DFT results

With r2SCAN+rVV10, we obtain for Sc3Mg3In2 (Pm) a density of 4.12 g/cm³, an energy above competing phases of 27 meV/atom, a cohesive energy of 3.23 eV/atom and a states at Fermi level of 0.61 per eV per atom. With r2SCAN+rVV10, we obtain for the (103) facet of MgSb2 (Immm) a work function of 4.1 eV. With LDA, we obtain for CaZrN2 (R-3m) a volume of 13 Å³ per atom. Calculations on Y7Zr8VN16 (P-1) with r²SCAN yield a largest atomic moment of 1.98 μB, a magnetisation of 0.00 T, a size of the spin polarisation at Fermi level of 0.00 % and a lead of parallel spins over the best other order of -17.3 meV per magnetic atom.